First-principles data

In experiments on ZnAl2Te4 (phase not stated), the density is 4.95 g/cm³.
Q: What does r2SCAN+rVV10 give for zinc aluminum telluride [P-4m2]?
A: The density is 4.75 g/cm³ and the cohesive energy is 3.19 eV/atom.

Experiment gives Rb2LiYBr6 (phase not stated) a density of 3.8 g/cm³ (Ce-doped).
Task: estimate the r2SCAN+rVV10 result for double perovskite Rb2LiYBr6.
Answer: density 3.87 g/cm³, energy above competing phases 11 meV/atom and cohesive energy 3.69 eV/atom

As measured, EuTe (Fm-3m) has a density of 6.48 g/cm³.
Q: What does r2SCAN+rVV10 give for europium monotelluride [P63/mmc]?
A: The density is 6.61 g/cm³, the energy above competing phases is 73 meV/atom, the cohesive energy is 4.35 eV/atom and the states at Fermi level is 0.14 per eV per atom.

Experiment gives Eu3(BO3)2 (rhombohedral, R-3c) a density of 6.31 g/cm³ (single crystal).
Q: What does r2SCAN meta-GGA give for Eu3(BO3)2 [R-3]?
A: The density is 6.30 g/cm³, the energy above competing phases is 65 meV/atom, the cohesive energy is 6.25 eV/atom and the states at Fermi level is 0.19 per eV per atom.

Q: What does r2SCAN meta-GGA give for ReNi2 [P63/mmc]?
A: The density is 14.54 g/cm³, the energy above competing phases is 85 meV/atom, the cohesive energy is 5.58 eV/atom and the states at Fermi level is 0.81 per eV per atom.

Q: What does r2SCAN meta-GGA give for half-Heusler ThNiSn?
A: The density is 9.63 g/cm³, the energy above competing phases is -107 meV/atom and the cohesive energy is 5.35 eV/atom.

As measured, KBF4 (Pnma) has a density of 2.505 g/cm³ (orthorhombic, 298 K).
Q: What does r2SCAN meta-GGA give for avogadrite (potassium borofluoride) [Pnma]?
A: The density is 2.60 g/cm³, the energy above competing phases is -279 meV/atom and the cohesive energy is 5.01 eV/atom.

Q: What does DFT (PBE) give for SbBO3 [P213]?
A: The density is 2.32 g/cm³, the energy above competing phases is -5 meV/atom and the cohesive energy is 5.52 eV/atom.